{"compound": "Cd2In2O5", "space_group": "R3m", "system": "neutral Cd self-interstitial (Cd_i), 36 atoms/cell", "method": "r²SCAN", "maximum host-atom displacement [Å]": 1.270}
{"compound": "GaIn2N3", "space_group": "C222_1", "system": "neutral Ga self-interstitial (Ga_i), 24 atoms/cell", "method": "r²SCAN", "maximum host-atom displacement [Å]": 0.894}